DFT results

first transition state in the aqueous oxidation of the Si-Ge bond of SiH2-Ge on an edge of a ten-atom cage cut from silicon and capped with H, as on a (100) face, with Si elsewhere (a cluster model of SiGe) by HO2⁻, 3 further explicit waters, etchant at 1 mol/L, multistep oxidation; at this point: Si-O forms by B3LYP-D4/C-PCM -> Si–Ge_LG distance (LG: leaving group) 2.390 Å, magnitude of the imaginary vibrational frequency 77 cm⁻¹, silicon–oxygen separation along the forming bond 2.267 Å, ∠(forming bond, bond to LG) 86 °
4H-SiC, aluminum–arsenic complex (AlSi–AsSi), most favourable atomic arrangement for each defect charge by r2SCAN (remark: not checked against measurements) -> relaxation volume ΔV_rel of the 0 charge state 5.5 Å^3, rate of change of formation energy with (001) in-plane biaxial tensile strain at charge 0 -143 meV/%, strain derivative of the defect formation energy for uniaxial stress along [100] (tensile strain positive), charge state 0, minimum over defect orientations -59 meV/%, strain derivative of the defect formation energy for uniaxial stress along [100] (tensile strain positive), charge state 0, maximum over defect orientations -56 meV/%
surface reaction Rh(CH₂CHCH₂)₃* + O* ⟶ Rh(CH₂CHCH₂)₂* + CH₂CHCH₂O* on the Rh(111) slab by harmonic transition-state theory on rev-vdW-DF2 (remark: this method missed its lab check on barriers; a lower path, on which other bonds change too, may exist; the barrier may be far too high, as the path may not begin at the reactant's lowest pose; only an estimate, as no saddle converged) -> log10 of the forward rate coefficient in s⁻¹ per surface site at 200 °C, for unit coverages of the reactants 4.1, log10 of the forward rate coefficient in s⁻¹ per surface site at 300 °C, for unit coverages of the reactants 5.7, log10 of the forward rate coefficient in s⁻¹ per surface site at 400 °C, for unit coverages of the reactants 6.8
gas-phase protolysis Rh(hfac)(CO)2 + (CH3)3CNH2 → Rh((CH3)3CNH)(CO)2 + Hhfac, Hhfac: hexafluoroacetylacetone (enol), hfac: hexafluoroacetylacetonate by ωB97X-D3(BJ) -> Rh–N internuclear separation for the new bond in the first-listed product 1.91 Å, Mayer bond order between the newly bonded Rh and N atoms in the first product 0.88, Hirshfeld charge of Rh in the first product 0.22 e, H-O bond length in the second product (bond formed by the reaction) 0.99 Å, H–O Mayer bond order in the second product (new bond) 0.88
amorphous In2O3, In atom (neighbours O at 2.07, 2.18, 2.18, 2.29 and 2.31 Å; H at 1.91 Å; nearest metal In at 3.16 Å; 1.91 Å from the defect) at an O vacancy holding two H (charge 0; as two H on metals; the missing O was bonded to 4 In; nearest metals In at 2.1 Å, In at 2.2 Å, In at 2.4 Å, In at 2.9 Å and In at 3.9 Å) by r2SCAN ΔSCF (remark: not checked against measurements; a learned potential made the glass) -> ΔEB(In 3d) with respect to the pristine-film In average -0.14 eV
diamond-cubic Ge (Fd-3m), As on Ge's site next to Si on Ge's site, at the measured lattice, charge +1, C3v symmetry, atom: the defect's Si, with 3 Ge and 1 As as neighbours by r2SCAN -> ωE (stiffest axis, all other atoms clamped) 351 cm⁻¹, middle principal Einstein frequency of the atom with the rest of the lattice held fixed 351 cm⁻¹, Einstein wavenumber along the softest principal axis (all other atoms fixed) 320 cm⁻¹
Cl on O's site in amorphous InGaZnO4 of low density (4.75 g/cm³), mean over sites by DD-PBE0 (remark: a learned potential made the glass; not checked against measurements; the sites that gave a value needn't be typical) -> Fermi level, counted upwards from the conduction band minimum, at which the ion takes two electrons and parts into a neutral O vacancy and a distant ion (charge +1) -0.59 eV
outward diffusion of O at the Pt(111) surface, the most weakly bound atom of an adsorbed layer of 10.6 O atoms/nm² (5 per cell), with the others left on the surface, from its most stable site up to 2.15 Å deep to that on the surface by rev-vdW-DF2 + harmonic transition-state theory (remark: not checked against measurements; the layer reconstructs the surface, and other reconstructions may be lower) -> log10 of the rate coefficient in 1/s at 200 °C 3.4, log10 of the rate coefficient in 1/s at 300 °C 5.1, log10 of the rate coefficient in 1/s at 400 °C 6.3
reaction TaH3Cp2* + H* → TaH2Cp2* + H2* on N-terminated ε-TaN(10-11) by harmonic transition-state theory on rev-vdW-DF2 (remark: this method missed its lab check on barriers; an adsorbate's ring lies on the surface, and has nearly left its metal; the barrier may be far too high, as the path may not begin at the reactant's lowest pose; no saddle, and the path may rise further; a reactant or product has no intact minimum) -> log10 of the forward rate coefficient in s⁻¹ per surface site at 200 °C, for unit coverages of the reactants -16.6, log10 of the forward rate coefficient in s⁻¹ per surface site at 300 °C, for unit coverages of the reactants -11.1, log10 of the forward rate coefficient in s⁻¹ per surface site at 400 °C, for unit coverages of the reactants -7.3
Si (Fd-3m), Ni on Si's site at the perfect screw dislocation, Burgers vector 1/2⟨110⟩, line along ⟨110⟩, core structure: glide set, reconstructed with a double period, one defect per 15.4 Å of line by r2SCAN (remark: this method missed its lab check) -> defect–dislocation interaction energy, attraction counted as positive, Fermi energy 0.21 eV above the valence band edge 1.49 eV, defect–dislocation interaction energy, attraction counted as positive, Fermi energy 0.57 eV above the valence band edge 1.34 eV
unsupported (011) thin film of polar orthorhombic HfO₂ (space group Pmn21) with a thickness of 5 metal-atom layers, indexed on a 3.4 × 5.1 × 3.8 Å cell, at -1.5% biaxial strain, bare, faces named by its polarization as cut by LDA on r2SCAN+rVV10 geometries (remark: not checked against measurements) -> excess energy of the equally strained parent bulk over the zero-strain bulk monoclinic polymorph (P21/c) 99.3 meV per cation
aqueous reaction TiF₃-OSi(OH)₃ + F⁻ (Ti–O cleavage, Ti silicate cluster model), 1 M etchant, 3 more waters treated explicitly, bond from the metal to the incoming group forms first by ωB97M-V/SMD//B3LYP-D4 (remark: this method missed its lab check; the vibrations don't confirm a saddle; includes the metal's uptake of water; the metal may hold too few waters; forms with a further bridge, which can be much lower, were left out) -> Gibbs free energy change ΔG on going from the separated reactants to the second TS (Ti–O scission) at 25 °C -42.7 kJ mol⁻¹
rearranged form of fluorinated hexagonal La2O3(0001), with F, after adsorbing 3.3 HF per nm², removal of one surface atom as LaF3(g), 1.20 nm² cell by RPBE//r2SCAN+rVV10 (remark: not checked against measurements; a rebuilt layer, which a real surface needn't reach; an upper bound) -> energy required for removal at the least strongly held site found, any ligands being taken from the surface 2.22 eV
α-cristobalite SiO2(101) with 4.9 single silanols per nm², reaction In-O-H* + Sn(NMe2)4 → In-O-Sn(NMe2)3* + HNMe2 (next cycle's ligand exchange; following O-H* + InMe3 → O-InMe2* + CH4 and then O-InMe2* + H2O → O-InMe(OH)* + CH4 and then O-InMe(OH)* + H2O → O-In(OH)2* + CH4; the grafted In is bonded to one O and one OH of the surface), 1.63 nm² cell by transition-state theory on HSE06-D3(BJ)//r2SCAN+rVV10 (remark: r2SCAN+rVV10 missed its lab check on barriers; a barrierless path may exist; a higher saddle may lie on the way; a lower path may exist; the starting surface has a lower form) -> log10 of the first-order rate constant in s⁻¹ for barrier crossing from the adsorbed state at 100 °C 7.0, log10 of the first-order rate constant in s⁻¹ for barrier crossing from the adsorbed state at 200 °C 8.3, log10 of the first-order rate constant in s⁻¹ for barrier crossing from the adsorbed state at 300 °C 9.2, log10 of the first-order rate constant in s⁻¹ for barrier crossing from the adsorbed state at 400 °C 9.8
amorphous indium zinc oxide with an atomic In:Zn ratio of 1:1, O atom (bonded to 1 In and 3 Zn at 1.99 to 2.26 Å), quenched sample no. 6, free of defects by r2SCAN with semicore states (remark: such values missed their lab check; a learned potential made the glass) -> C_Q (e²qQ/h) of ¹⁷O 4.08 MHz
Ga substituting for Al at the Σ5 (210)[001] symmetric tilt grain boundary in fcc Al, one Ga atom per 0.18 nm² of boundary, pulled along its normal at 0 K with the lateral lattice held, 32-site bicrystal 4.0 Å across at its narrowest with boundaries 15 Å apart, strain counted from the clean bicrystal's length, tension positive by PBEsol (remark: not fully relaxed) -> tensile stress at 21% strain 5.8 GPa